crystal; symmetry; system; theory; remark; result
the reaction BO* → B* + O* on Mo(321); -; -; harmonic transition-state theory on optB88-vdW//rev-vdW-DF2; the same calculation in rev-vdW-DF2 missed its lab check on barriers; "decadic logarithm of the forward rate coefficient in s⁻¹ at 200 °C 3.3; decadic logarithm of the forward rate coefficient in s⁻¹ at 300 °C 5.0; decadic logarithm of the forward rate coefficient in s⁻¹ at 400 °C 6.1; log10 of the reverse rate constant in s⁻¹ at 300 °C, per site at unit coverages 5.9"
IGZO (InGaZnO4); P2/m; Al(Ga)-V(O) associate, no cation disorder, O site with first shell of 1 Ga + 3 In at mean distance 2.15 Å, net spin moment 0 μB in charge state +2 and 1 μB in charge state +1; HSE06; "one charge is never the lowest (negative U); the pair isn't bound at some charges; from an extrapolated curve; such barriers missed their lab check, and real ones can be far lower"; "classical electron-capture energy barrier from the crossing of the configuration-coordinate curves, initial charge +2 0.12 eV; Marcus barrier for electron capture in charge state +2 0.14 eV; Marcus barrier for hole capture in charge state +1 1.26 eV"